Computed values

the gas-phase ligand exchange AlH(CH3CH(CH3)O)(CH3) + SiH4 → AlH2(CH3CH(CH3)O) + SiH3CH3 / ωB97X-D3(BJ) / first reactant's reacting Al–C bond length: 1.94 angstrom / Mayer bond order of the first reactant's reacting aluminum–carbon bond: 1.09 / q(Al) (Hirshfeld, reactant 1): 0.58 e / length of the reacting Si–H bond in the second reactant: 1.48 angstrom / second-reactant Mayer bond order for the Si–H bond that undergoes reaction: 0.96 / Hirshfeld charge of the silicon atom in the second reactant: 0.29 e
product complex of the gas-phase ligand exchange Pt(CH3)2(cod) + Al(C2H5)3 → Pt(C2H5)(CH3)(cod) + Al(C2H5)2(CH3), singlet; cod: 1,5-cyclooctadiene / ωB97X-D3(BJ) / Al-C internuclear distance for the bond formed in going from reactants to products: 1.98 angstrom / Mayer bond index of the Al-C bond that the reaction creates: 1.12
AlH(CH3)Cl···Sn(CH3)Cl3 product complex formed by gas-phase ligand exchange between AlH(CH3)2 and SnCl4, singlet / ωB97X-D3(BJ) / interatomic distance R(Al-C) for the bond cleaved during the reaction: 3.93 angstrom / Mayer bond index of the Al-C bond that the reaction cleaves: 0.00 / interatomic distance R(Sn-Cl) for the bond cleaved during the reaction: 2.96 angstrom / Mayer bond index of the Sn-Cl bond that the reaction cleaves: 0.27 / Al-Cl internuclear distance for the bond formed in going from reactants to products: 2.19 angstrom / Mayer bond index of the Al-Cl bond that the reaction creates: 0.86